First-principles data

crystal; system; method; remark; result
a-Si₃N₄ with F and NH after structural rearrangement; one impact of a neutral 5 eV H atom, vertical incidence, aimed 0.1 Å from the highest Si, line passing 0.69 Å from an F at z = +0.6 Å and 0.10 Å from an Si at z = −0.8 Å (z up from the top), slab 0 K, depth below the host's top atom, negative above; r2SCAN molecular dynamics; "the total energy wasn't well conserved; one trajectory, not a mean; a learned potential made the glass"; "kinetic energy carried by the projectile 0.3 fs into the trajectory 5.01 eV; kinetic energy carried by the projectile 2.3 fs into the trajectory 4.97 eV; kinetic energy carried by the projectile 4.4 fs into the trajectory 4.65 eV; kinetic energy carried by the projectile 6.6 fs into the trajectory 3.29 eV; kinetic energy carried by the projectile 9.5 fs into the trajectory 2.14 eV; kinetic energy carried by the projectile 12.3 fs into the trajectory 3.48 eV"
H-covered Si(110) with one H adsorbed on each first-layer Si atom; one impact of a neutral 25 eV Ar atom, perpendicular incidence, target point 0.1 Å from the highest Si, line 0.91 Å from H lying 1.2 Å above the top and 0.10 Å from Si lying at the top, substrate at 0 K, depth zero at the host's highest atom and negative above it; r2SCAN molecular dynamics; one trajectory, not a mean; "kinetic energy carried by the projectile 1.2 fs into the trajectory 25.01 eV; kinetic energy carried by the projectile 7.1 fs into the trajectory 24.85 eV; kinetic energy carried by the projectile 13.1 fs into the trajectory 23.77 eV; kinetic energy carried by the projectile 19.7 fs into the trajectory 20.37 eV; kinetic energy carried by the projectile 26.9 fs into the trajectory 10.80 eV; kinetic energy carried by the projectile 28.4 fs into the trajectory 7.79 eV"
HfO₂(-111) (monoclinic, fluorinated, 18.3 F/nm²); one impact of a neutral 25 eV Xe atom, incident along the surface normal, on a trajectory passing 1.14 Å from the F atom 1.0 Å above the top and 1.30 Å from the Hf atom 0.5 Å below the top, substrate at 0 K, at the moment of maximum force on the projectile; r2SCAN molecular dynamics; "the total energy wasn't well conserved; one trajectory, not a mean"; kinetic energy (KE) of the impinging particle 6.04 eV